TASK run on C vacancy near the interface of SiO2 on 4H-SiC(11-20), in 4H-SiC, 3.8 Å from interface 2, site coordinated by 4 Si (remark: one site in one model; includes a wider rearrangement of the stack; the same calculation in HSE06 missed its lab check) finished: Et − Ev (+2/0), 4H-SiC = 0.81 eV